DFT results

[PBEsol] HfGeSi4Sb8 [I-4, no. 82]: density = 6.114 g/cm³, mean distance to the nearest neighbour = 2.634 Å, lattice constant a = 9.613 Å, lattice constant c = 7.862 Å, mean distance from the Sb site to its first shell of neighbours = 2.677 Å
[PBEsol] indium phosphide (InP) [I4/mcm, no. 140]: density = 6.024 g/cm³, mean distance to the nearest neighbour = 2.717 Å, lattice constant a = 6.894 Å, lattice constant c = 6.764 Å, mean distance from the P site to its 2 nearest neighbours = 2.623 Å; vs expt.: InP (F-43m): density 4.787 g/cm³ (300 K)